First-principles data

1. a-SiO2 terminated by OH at an areal density of 4.1 nm⁻², band of the umbrella of CH3 bonded to C (mixed with the wag of CH2 bonded to C and N; one mode per cell) at the reacting site after the step O-H* + (O)2Hf(NEtMe)2* → (O)3Hf(NEtMe)* + HNEtMe (earlier: Hf(NEtMe)4 binds at O-H and loses NEtMe as HNEtMe, then the grafted group loses NEtMe as HNEtMe to another O-H), 1.5 nm² surface cell: rev-vdW-DF2 (remark: not checked against measurements; one small patch, and a learned potential made the glass; the product may have lower forms) infrared intensity I⊥ (per cell, field perpendicular to the surface plane) 3.8 km/mol